Formula	System	Theory	Remark	Hf 4f7/2 core-level binding energy (CLBE, from the surface's pre-adsorption vacuum level, aligned to one measured peak) [eV]
hydroxylated m-HfO2(-111) with terminal and bridging OH coverages of 2.3 and 2.3 nm⁻²	surface Hf atom (bonded to 6 O, and to N of the adsorbate; 1.5 Å below the adsorbate-free surface's top heavy atom) beside intact adsorbed SiMe3(NMe2), coverage 0.76 per nm²	PBEsol ΔSCF on r2SCAN+rVV10 geometries	its lab check passed, but had no case like this; its calibration, in a metal, may not carry over; less sure for a transition metal in a compound	21.16
hydroxylated α-cristobalite SiO2(101) (single silanols, 4.9 OH/nm²)	Hf atom (in Br2H2HfN; bonded to N and 2 Br, and to 2 O of the surface) of the adsorbed product of the step O-HfBr3* + NH3 → O-HfBr2(NH2)* + HBr (earlier: HfBr4 binds at O-H and loses Br as HBr), coverage 0.61 per nm²	HSE06 ΔSCF on r2SCAN+rVV10 geometries	its lab check passed, but had no case like this; its calibration, in a metal, may not carry over; the product may have lower forms; less sure for a transition metal in a compound	22.90